Computed values

N + La system (two neutral atoms in free space), lowest electronic state found, spin-unrestricted; scalar-relativistic ωB97M-V (remark: unlike r2SCAN's); difference between the numbers of majority- and minority-spin electrons at 0.5 Å 0.00; difference between the numbers of majority- and minority-spin electrons at 0.8 Å 0.00
amorphous InGaZnO4, Zn atom (bonded to 4 O; 3.84 Å from the defect) at interstitial H (charge -1; as a hydroxyl; nearest metals Zn at 2.3 Å, Ga at 2.5 Å, Zn at 2.8 Å, Ga at 2.9 Å and Ga at 3.2 Å); HSE06 on r2SCAN geometries (remark: such values missed their lab check; a learned potential made the glass; it may ionize in a larger cell; metals trap two of the electrons, and in HSE06 such forms are almost never as stable as charge +1; includes a lasting rearrangement of the glass); C_Q(⁶⁷Zn) -22.7 MHz
reaction Ir(acac)3(g) + 5/8 chd(g) → Ir(s) + 9/8 C6H6(g) + 29/8 CH3CHO(g) + 19/8 CH2CO(g), acac: acetylacetonate, chd: 1,3-cyclohexadiene; optB88-vdW//rev-vdW-DF2 (remark: this method missed its lab check, putting depositions too far uphill); electronic contribution to the reaction energy 4.32 eV; thermodynamic driving force as ΔG of reaction at 200 °C, each gas at 1 bar -0.88 eV; thermodynamic driving force as ΔG of reaction at 300 °C, each gas at 1 bar -1.84 eV; thermodynamic driving force as ΔG of reaction at 400 °C, each gas at 1 bar -2.79 eV
gaseous ZnHMe, name: hydrido(methyl)zinc; r2SCAN-D4//ωB97X-D3(BJ) (remark: not checked against measurements); vertical IP 9.81 eV; ionization energy (adiabatic) 9.35 eV
the gas-phase reaction Zr(NEtMe)4 + NH3 → Zr(NH2)(NEtMe)3 + HNEtMe; PBE0-D3(BJ) (remark: not checked against measurements); heat of reaction at 298 K (ΔH, negative if exothermic) 3.7 kJ/mol; entropy change of the reaction at 298 K and 1 bar 37 J/(mol K)
hexagonal ruthenium metal (P6<sub>3</sub>/mmc), Ge substituting for Ru at the unstable stacking fault for 1/3[-12-10] slip on (10-10); RPBE on r2SCAN geometries (remark: not checked against measurements); segregation energy at the site closest to the fault plane (negative = bound) -0.432 eV; E<sub>seg</sub> at the most stable site near the fault, negative for binding -0.676 eV
gas-phase reaction ZrCl4 + HF → ZrFCl3 + HCl; transition-state theory on CCSD(T)//PBE0-D3(BJ) (remark: not checked against measurements; the reactants first form a complex; the barrier from the reactants' complex may be much higher); log10(k′/s⁻¹), with k′ the pseudo-first-order rate constant at 100 Pa co-reactant and 200 °C 2.7; log10(k′/s⁻¹), with k′ the pseudo-first-order rate constant at 100 Pa co-reactant and 300 °C 2.8; log10(k′/s⁻¹), with k′ the pseudo-first-order rate constant at 100 Pa co-reactant and 400 °C 2.9
α-cristobalite SiO<sub>2</sub>(101) with a surface F concentration of 4.9 × 10¹⁴ atoms/cm², etch step (*O)3SiF + HF(g) → (*O)2SiF2 + *OH (HF breaking the Si-O back bond), 1.63 nm² cell; rev-vdW-DF2//r2SCAN+rVV10 (remark: not checked against measurements); adsorption energy E<sub>ads</sub> before reaction (negative = exothermic) -0.19 eV; ΔE (separated reactants → product) 0.20 eV; reaction energy at the most favourable site found (product relative to separated reactants) -0.30 eV
the reaction CNH2* → CNH* + H* on Si-terminated Mo3Si(110); harmonic transition-state theory on RPBE//rev-vdW-DF2; 200 °C forward rate constant, log10(k/s⁻¹) 3.4; 300 °C forward rate constant, log10(k/s⁻¹) 5.2; 400 °C forward rate constant, log10(k/s⁻¹) 6.4; log10 of the backward rate constant in site⁻¹ s⁻¹ at 300 °C and unit coverages 4.7
transformation of H<sub>2</sub>O plus SiH(OH)<sub>2</sub>(GeH<sub>3</sub>) into Si(OH)<sub>3</sub>(GeH<sub>3</sub>) plus H<sub>2</sub> under aqueous conditions, undissociated molecules at 1 mol/L in pure water, no explicit solvent; r2SCAN-D4/SMD//B3LYP-D4 (remark: checked against only a few measurements); free energy of reaction ΔG<sub>r</sub> (T = 25 °C) -96.7 kJ/mol
(2×1)-reconstructed Si(001) slab with the remaining surface sites capped by Cl atoms, reaction Ge2H6(g) → Ge2H5* + H* (dissociative adsorption) at the two atoms of one dimer (bare Si and bare Si), 2.36 nm² cell; transition-state theory on r2SCAN+rVV10 (remark: this method missed its lab check on barriers); log10 of the barrier-crossing rate in s⁻¹ per vacant site from the gas phase at 600 °C and 1 Torr 4.3; log10 of the barrier-crossing rate in s⁻¹ per vacant site from the gas phase at 800 °C and 1 Torr 3.9; log10 of the barrier-crossing rate in s⁻¹ per vacant site from the gas phase at 1000 °C and 1 Torr 3.6; log10(k<sub>f</sub>/s⁻¹) at 400 °C starting from the adsorbed pre-reaction complex 10.7; log10(k<sub>f</sub>/s⁻¹) at 600 °C starting from the adsorbed pre-reaction complex 11.2; log10(k<sub>f</sub>/s⁻¹) at 800 °C starting from the adsorbed pre-reaction complex 11.5
an extra Sn atom in hydrogenated amorphous silicon nitride (SiN:H) with 20% H, charge 0, mean over cells' lowest sites; r2SCAN (remark: not checked against measurements; the glass is a bond-switching model; the guest binds to a flaw of the glass in some cells); insertion energy relative to bulk Sn 1.51 eV; E<sub>sol</sub> (ref. free Sn atom) -1.61 eV
gas-phase dissociation AsMe2(SMe) → AsMe2 + SMe; CCSD(T)//ωB97X-D3(BJ) (remark: not checked against measurements); D_0 2.61 eV
single F atom adsorbed on the pristine β-Mo<sub>2</sub>N(001) surface; r2SCAN+rVV10 (remark: not checked against measurements; the slab's magnetism may be an artefact); adsorption energy referenced to the isolated gas-phase atom (negative if bound) -5.196 eV
monoclinic YAl<sub>3</sub>N<sub>4</sub> (Cm), B incorporated on the Al sublattice, an ordered alloy, on the 2a site with 4 N neighbours at a mean 1.92 Å; r2SCAN (remark: this charge state isn't settled); Q<sub>Bader</sub>(B), q = +3 2.22 e; Q<sub>Bader</sub>(B), q = 0 2.28 e
gas-phase reaction Cu(OEt) → Cu + OEt; a collision-limit estimate on PBE0-D3(BJ) (remark: not checked against measurements); log10 of an upper bound on the high-pressure rate constant in s⁻¹ at 200 °C -8.3; log10 of an upper bound on the high-pressure rate constant in s⁻¹ at 300 °C -3.9; log10 of an upper bound on the high-pressure rate constant in s⁻¹ at 400 °C -0.9
amorphous mixed oxide of indium, gallium and zinc in the atomic proportions 5:1:3, In atom (bonded to 5 O and 1 H; to 6 O without the defect; 1.98 Å from the defect) at an O vacancy holding one H (charge -1; as H on metal; the missing O was bonded to 2 In, 1 Ga and 1 Zn; nearest metals Ga at 2.0 Å, In at 2.2 Å, In at 2.2 Å, Zn at 2.3 Å and In at 3.4 Å); LAK on r2SCAN geometries (remark: such values missed their lab check, which had only other elements; a learned potential made the glass; it may ionize in a larger cell; metals trap two of the electrons, and in HSE06 such forms are almost never as stable as charge +1); ¹¹⁵In C_Q 212 MHz
tetragonal zirconium trialuminide (I4/mmm), randomly distributed substitutional Al on Zr sites, D023 structure, 12.0 per 100 lattice sites, or 48% of the Zr sites; PBEsol; RMS atomic displacement from lattice sites 0.09 Å; largest principal strain against the perfect crystal at equal volume (in any cell, uncertain by up to 2 points) 2.9 %
gaseous ZnEt2(py), py: pyridine; PBE0-D3(BJ); Zn-C bond length (central atom to ligand) 1.967 Å; Zn-N bond length (central atom to ligand) 2.331 Å; intrinsic atomic orbital partial charge on the central zinc 1.21 e; Bader charge of the central Zn atom 0.86 e
adsorbate-free Mo (110) facet, N atom (in C6H14N; bonded to 2 C, and to 2 Mo of the surface) of the adsorbed product of the step SiH3(NiPr2) → SiH3* + NiPr2*, coverage 0.89 per nm²; r2SCAN ΔSCF on r2SCAN+rVV10 geometries (remark: not checked against measurements; the product may have lower forms); ΔBE(N 1s) vs. N bonded to 2 C and Si in SiH<sub>3</sub>(NiPr<sub>2</sub>)(g) (adsorbate-free surface work function added) -0.86 eV; initial-state part of the N 1s shift (relative to N bonded to 2 C and Si in gaseous SiH3(NiPr2), after adding the adsorbate-free surface's work function) 1.96 eV; final-state (screening) part of the N 1s shift (relative to N bonded to 2 C and Si in gaseous SiH3(NiPr2), after adding the adsorbate-free surface's work function) -2.82 eV
cubic Al<sub>3</sub>Li (Pm-3m), Al interstitial; RPBE (remark: the same calculation in r2SCAN missed its lab check on diffusion in compounds; its lowest form is Al on Li's site plus Li interstitial); E<sub>mig</sub> 0.07 eV; activation enthalpy of diffusion, ΔH<sub>f</sub> + ΔH<sub>m</sub>, at stoichiometry and 300 °C 2.26 eV; migration energy referenced to the lowest-energy metastable state on the migration path 0.02 eV
aqueous conversion of [Co(NO3)(H2O)5]⁺ (octahedral, quartet, ligand bound by 1 O) to [Co(NO3)(H2O)4]⁺ (octahedral, quartet, ligand bound by 2 O), balanced by liquid water; ligand, in any protonation state: nitrate; LC-ωPBE-D3(BJ)/SMD//B3LYP-D4 with no outer waters (remark: not checked against measurements); ΔG° at 25 °C 0.3 kJ/mol
gaseous ZrF4(OH2)⁺, doublet, in loosely held pieces, cation of: aquatetrafluorozirconium; ωB97X-D3(BJ) (remark: DFT may falsely share the charge between the ion's pieces); zero-point energy correction 0.737 eV; harmonic wavenumber of the lowest-frequency vibration 33 cm-1; highest vibrational frequency in the harmonic approximation 3600 cm-1
NH<sub>2</sub>/NH-terminated amorphous Si<sub>3</sub>N<sub>4</sub> (4.3 NH<sub>2</sub>/nm², 4.3 NH/nm²), reaction NH2* + imidazole → N2C3H3* + NH3, 1.16 nm² cell; optB88-vdW//r2SCAN+rVV10 (remark: not checked against measurements; its edge-sharing tetrahedra may be unusually reactive; one patch of a glass that a learned potential made; other bonds change too; the slab has a lower form); energy change of reaction from isolated reactants to adsorbed products -0.67 eV; reaction energy between isolated reactants and isolated products -0.47 eV; reaction energy for desorption of the gaseous product 0.20 eV